Simulation summary

Calculations on SrAgF6 (#166) with r2SCAN meta-GGA yield a formation energy from the elements of -2.21 eV/atom.

With r2SCAN meta-GGA, we obtain for LaCoCuAl5 (Imm2) a Cu 3d electron count per atom (filled states) of 9.7, a Cu 3d-band center vs. E_F (occupied states) of -4.22 eV, an Al 3p electron count per atom (filled states) of 2.2 and an Al 3p-band center vs. E_F (occupied states) of -3.49 eV.